DFT results

formula  system  method  remark  net Bader charge on the Si atom involved in the reaction at the transition state [e]  net Bader charge on the S atom involved in the reaction at the transition state [e]
α-cristobalite SiO2(101) surface with 4.9 single silanols/nm²  etch step (*O)2(*S)SiF + HF(g) + HF(g) → (*O)2SiF2 + *SH + HF(g) (HF breaking the Si-S back bond, with a second HF as the proton's relay; S in place of one of the site's O neighbours), 1.63 nm² cell  r²SCAN+rVV10  charges from the smooth valence density  3.16  -1.15